r2SCAN with semicore states run on amorphous gallium zinc oxide with an atomic Ga:Zn ratio of 5:1, O atom (bonded to 1 Ga and 2 Zn at 1.78 to 1.97 Å), defect-free, melt-quenched sample 6 (remark: such values missed their lab check; a learned potential made the glass) finished: quadrupole coupling C_Q of ¹⁷O = 5.02 MHz
rev-vdW-DF2 run on detachment of CH₂CHCH from surface-bound Pt(CH₂CHCH), with both CH₂CHCH and Pt staying adsorbed, on Pt(111) (remark: this method puts whole depositions too far uphill) finished: reaction energy (each species adsorbed separately) = 0.23 eV
rev-vdW-DF2 run on lone rhenium adatom on monolayer WS₂ (remark: the same calculation in r2SCAN+rVV10 missed its lab check on barriers; the adatom is metastable, as it's lower once it enters or rearranges the surface; assumes that the spin changes freely along the path) finished: hopping diffusion barrier in the easiest direction = 1.018 eV
RPBE on r2SCAN geometries run on TiSi2 (Fddd), K migration by the vacancy mechanism, on Si's site, paired with a vacancy of Si, axes a < b < c (remark: the same calculation in r2SCAN missed its lab check) finished: activation energy of diffusion at a fixed vacancy concentration = 0.26 eV
PBEsol on HSE06 geometries run on HfZrO₄ (Pc), defect pair of nitrogen at the oxygen position and nitrogen at the oxygen position, polar orthorhombic phase, Hf and Zr in alternate (001) planes, charge +3, spin 1/2, on the O site with 2 Hf and 1 Zr at a mean 2.11 Å and the O site with 2 Hf and 2 Zr at a mean 2.19 Å, about C1 symmetry, nucleus: O with 1 Hf at 2.01 Å and 2 Zr at 2.05 to 2.13 Å, 2.89 Å from the atom with the most spin finished: isotropic ¹⁷O hyperfine coupling a = -6.25 MHz, axial ¹⁷O hyperfine coupling b (A∥ = a + 2b) = -2.67 MHz, net spin on the atom (in its Voronoi cell) = 0.017 electrons
HSE06-D3(BJ)//r2SCAN+rVV10 run on α-cristobalite SiO₂(101) with a single-silanol surface concentration of 4.9 × 10¹⁴ cm⁻², reaction O-WCl5* + H → O-WCl4* + HCl (ligand's removal by a hydrogen atom; following O-H* + WCl6 → O-WCl5* + HCl; the grafted W is bonded to one O of the surface), computational cell spanning 1.63 nm^2 (remark: not checked against measurements) finished: reaction energy (from the separated reactants to the separated products) = -2.29 eV
r2SCAN+rVV10 run on hydroxylated monoclinic HfO2(001), with 7.6 bridging OH per nm², reaction O-H* + (O)2Zr(NMe2)2* → (O)3Zr(NMe2)* + HNMe2 (later ligand exchange; following O-H* + Zr(NMe2)4 → O-Zr(NMe2)3* + HNMe2 and then O-H* + O-Zr(NMe2)3* → (O)2Zr(NMe2)2* + HNMe2; the grafted Zr is bonded to three O of the surface), 1.06 nm² cell (remark: may be largely strain) finished: length of the new Zr-O bond in the product = 1.95 Å
DFT (r2SCAN) run on Al₃Sc (Pm3̄m), Cu3Au-type (L1_2) structure, compressive loading along [111], other stress components fully relaxed (remark: past the first instability in r2SCAN) finished: strain energy (at 14% compressive strain) = 265.0 meV/atom, strain energy (at 16% compressive strain) = 354.0 meV/atom, strain energy (at 18% compressive strain) = 454.7 meV/atom, strain energy (at 19% compressive strain) = 509.1 meV/atom, strain energy (at 20% compressive strain) = 565.0 meV/atom, strain energy (at 22% compressive strain) = 671.3 meV/atom
DFT (r2SCAN) run on N_O with added F near the a-SiO₂/a-InGaZnO₄ interface, depth in a-InGaZnO₄ = 1.3 Å, relative to interface 1 (remark: one site in one model; one charge is only metastable; the glass itself may hold the carrier; includes a wider rearrangement of the stack; an unsure charge correction; its depth differs with its charge; the same calculation in HSE06 missed its lab check) finished: transition level above valence band of amorphous InGaZnO4 (+2/+1) = 1.74 eV, transition level above valence band of amorphous InGaZnO4 (+2/-2) = 1.53 eV, transition level above valence band of amorphous InGaZnO4 (+1/0) = 2.10 eV
DD-r2SCAN + one-dimensional multiphonon theory with HSE06 coupling run on cubic Y2O3 (Ia-3), Ni on Y's site, on the Y site with 6 O neighbours at a mean 2.28 Å, net spin 2 μB at charge -1 and 1 μB at charge -2, in a metastable form at charge -2 (remark: a real capture probably passes through an excited state; one vibration describes it poorly; other routes probably dominate; such values missed their lab check badly, and real capture can be far faster) finished: direct multiphonon capture cross-section at 300 K (electron capture at charge -1) = 1.6e-23 cm²
RPBE ΔSCF on r2SCAN+rVV10 geometries run on bare Pd(111), N atom (in C6H18N3Si; bonded to 2 C and Si, and to Pd of the surface; one of 2 alike) of reacted SiH(NMe2)3 (split into C6H18N3Si (on Pd) and H (on Pd)), coverage 0.95 per nm² (remark: its lab check passed, but had no case like this; other products may be lower) finished: core-level N 1s binding energy (from the Fermi level, calibrated to one measured line) = 398.64 eV
DFT (r2SCAN) run on wurtzite GaN (P63mc), P on N's site next to interstitial N, charge 0, Cs symmetry, local vibrational mode: the 3rd highest of 4, shared by the defect's N and P, in a phonon gap (remark: its lab check passed, but had no case like this) finished: harmonic wavenumber = 390 cm-1, harmonic wavenumber (¹⁵N in place of ¹⁴N at the defect's N) = 384 cm-1
rev-vdW-DF2 on r2SCAN+rVV10 geometries run on system of one F atom and a single unsupported 1H-MoS₂ sheet without defects (remark: r2SCAN+rVV10 missed the one such barrier measured; bonds of the sheet break open; the atom probably desorbs more easily than it passes; partly strain, at r2SCAN+rVV10's lattice constant) finished: barrier to pass through the sheet from where it lands = 3.13 eV
detailed balance with unit sticking on rev-vdW-DF2 run on AlH2Cp adsorbed on Al/Cu-terminated θ-CuAl2(101) (remark: this method missed its lab check on binding energies) finished: log10 of the desorption rate constant in s⁻¹ (200 °C) = 1.6, log10 of the desorption rate constant in s⁻¹ (300 °C) = 4.3, log10 of the desorption rate constant in s⁻¹ (400 °C) = 6.2
r2SCAN+rVV10//rev-vdW-DF2 run on surface reaction NbBr₅_ad → NbBr₄_ad + Br_ad on Si-terminated NbSi₂(101̄2) in the presence of 7.8 coadsorbed Cl per nm², periodic surface cell of 1.53 square nanometres (remark: the same calculation in rev-vdW-DF2 missed its lab check on clean surfaces' barriers; the layer has a lower arrangement that the search missed; the surface itself rearranges; the layer rearranges into a higher form than its reference, and a lower one may exist; any barrier to entering the layer is left out) finished: energy of the transition state relative to the gas-phase reactant = -0.20 eV
optB88-vdW//rev-vdW-DF2 run on an adlayer of CH3C on Al/Ru-terminated RuAl(110), 1.01 nm² cell (remark: not checked against measurements) finished: mean formation energy per adsorbate (1.0 per nm², against CH4(g) and H2(g)) = 1.02 eV, mean formation energy per adsorbate (2.0 per nm², against CH4(g) and H2(g)) = 1.01 eV, mean formation energy per adsorbate (3.9 per nm², against CH4(g) and H2(g)) = 1.10 eV, mean formation energy per adsorbate (5.9 per nm², against CH4(g) and H2(g)) = 1.27 eV, mean formation energy per adsorbate (6.9 per nm², against CH4(g) and H2(g)) = 1.33 eV, mean formation energy per adsorbate (7.9 per nm², against CH4(g) and H2(g)) = 1.38 eV
r2SCAN+rVV10 run on bare bixbyite In2O3(111), C atom (bonded to 3 H and N; C-N 1.46 Å; one of 5 alike) of intact adsorbed HfCp(NMe2)3, coverage 0.56 per nm² (remark: at best metastable, as a reacted form is lower) finished: shortest bond length C-H = 1.09 Å, longest bond length C-H = 1.10 Å, height above the adsorbate-free surface's top heavy atom = 1.4 Å
hybrid DFT (HSE06) run on interstitial H near the interface of SiO2 on relaxed Si0.25Ge0.75(001), 8.6 Å into the Si0.25Ge0.75 from interface 1, bonded to 1 Ge + 1 Si at charge +1, bonded to 1 Si at charge -1 (remark: one site in one model) finished: net spin moment (charge state +1) = 0.00 μB, length of the H atom's shortest bond, to Si (charge state +1) = 1.570 Å, intrinsic atomic orbital (IAO) charge of the H atom (charge state +1) = -0.12 e
rev-vdW-DF2 run on SiH2I2 adsorbed on Si-terminated HfSi(210) (axes b < c < a) (remark: an adsorbate has partly split; some starts fell apart, so it may be short-lived) finished: longest I-Si bond length within the adsorbate = 3.13 Å
LAK on r2SCAN geometries run on amorphous indium zinc oxide with an atomic In:Zn ratio of 2:1, O atom (bonded to 4 In at 2.14 to 2.22 Å), defect-free, melt-quenched sample 4 (remark: such values missed their lab check; a learned potential made the glass) finished: quadrupole coupling C_Q of ¹⁷O = -1.47 MHz
DFT (r2SCAN) run on indium interstitial near the heterointerface of an amorphous HfO₂ film on amorphous In₃GaZn₂O₈, 5.3 Å into the amorphous HfO2 from interface 1, bonded to 6 O at charge +3, bonded to 1 Hf + 4 O at charge +1 (remark: one site in one model; shallow levels aren't counted; includes a wider rearrangement of the stack; the defect moves or rebonds away from this site; its depth differs with its charge) finished: stable charge across the gap of amorphous In3GaZn2O8 = 3 e
hybrid DFT (HSE06) run on ZnO, defect pair of silver at the zinc position and lithium at the zinc position, charge -1, spin 1/2, about Cs symmetry, nucleus: O with 2 Zn at 1.92 Å, 1 Ag at 2.02 Å and 1 Li at 2.09 Å, 2.02 Å from the atom with the most spin finished: isotropic ¹⁷O hyperfine coupling a = -26.8 MHz, axial ¹⁷O hyperfine coupling b (A∥ = a + 2b) = -42.4 MHz, quadrupole coupling eQVzz/h of ¹⁷O = -4.82 MHz, field-gradient asymmetry η = 0.72, net spin on the atom (in its Voronoi cell) = 0.257 electrons, net s spin on the atom (in its PAW sphere) = 0.005 electrons
ωB97M-V/SMD//B3LYP-D4 run on aqueous-phase H₃PO₄ attack cleaving the Hf–N linkage of the HfF₃-NHHf(OH)₃ cluster representing an oxidized hafnium nitride surface, 3 additional explicit waters, etchant concentration 1 mol/L, via initial coordination of the entering group to the metal (remark: this method missed its lab check; the metal has fewer neighbors than in many solids, so may react far more easily than its film; the metal may hold too few waters; ωB97M-V's barriers on metals are below measured ones; forms with a further bridge, which can be much lower, were left out) finished: gas-phase electronic part of the Gibbs energy barrier at 25 °C = -95.2 kJ/mol, continuum solvation part of the Gibbs energy barrier at 25 °C = 173.1 kJ/mol, zero-point part of the Gibbs energy barrier at 25 °C = -9.8 kJ/mol, thermal enthalpy part of the Gibbs energy barrier at 25 °C = 0.0 kJ/mol, entropic (-TΔS) part of the Gibbs energy barrier at 25 °C = -0.7 kJ/mol
r2SCAN with half a core hole run on amorphous phase of In-Ga-Zn-O with 1:2:1 cation stoichiometry, O atom (neighbours Ga at 1.90 Å (which has 4 O), Ga at 1.94 Å (4 O), Zn at 2.11 Å (4 O), In at 2.39 Å (5 O)), defect-free, melt-quenched sample 6, broadened by 1 eV, energy scale aligned to the experimental peak of ZnO (remark: such values missed their lab check; a learned potential made the glass) finished: onset of the O K-edge absorption (where the cross-section reaches 0.25 Mb) = 532.42 eV, centroid of the O K-edge absorption (over 528 to 548 eV) = 538.86 eV, peak energy of the O K-edge absorption (1st of 2 peaks) = 534.6 eV, peak energy of the O K-edge absorption (2nd of 2 peaks) = 538.8 eV